| compound | symmetry | case | functional | density of electronic states g(E) within roughly 0.2 eV on either side of the Fermi level [states/eV per atom] |
|---|---|---|---|---|
| SrCaAg (110) | C2/m | film 16.1 angstroms in thickness | HISS | 0.587 |
| Ba2Pt2Al | R-3m | (11-20) surface, 8.7 Å film | r2SCAN | 0.703 |
| Sc3HfC2Sb2 (11-20) | P3m1 | film 5.1 angstroms in thickness | PBEsol | 0.575 |
| Mg2La3In (110) | P4/mmm | film 13.8 angstroms in thickness | HSE06 | 0.741 |
| PdCo3SiGe3 (010) | Cm | film 8.9 angstroms in thickness | WC | 0.646 |
| Ba8La (100) | I4/mmm | film 19.0 angstroms in thickness | PBEsol | 1.919 |
| TiCoPtGa | - | (100) film, about 10 Å thick, with Pb for the outermost Ga | PBEsol | 0.841 |
| Nb6WPt | I4/mmm | (100) surface, 6.9 Å film | r2SCAN | 1.096 |
| TaAlB (100) | Cmcm | film 6.6 angstroms in thickness | r2SCAN | 0.561 |
| W5Mo4 | - | (100) surface slab, approximately 9 Å thick, with Ru on the outermost W sites | HSE06 | 0.558 |
| full-Heusler ZrNi2Sn (110) | - | film 6.6 angstroms in thickness | r2SCAN | 0.792 |
| Pt3Te8 | R-3 | (0001) surface, 7.2 Å film | HSE06 | 0.319 |
| Sr4Ca3Au2 | C2/m | - | HISS | 0.742 |
| Cu7In6 (10-11) | R-3m | film 8.9 angstroms in thickness | HSEsol | 0.243 |
| Mg3La4Sc (110) | P4/mmm | film 5.5 angstroms in thickness | r2SCAN | 1.492 |
| LaAu2ZnAl2 | P-3m1 | - | HSE06 | 0.414 |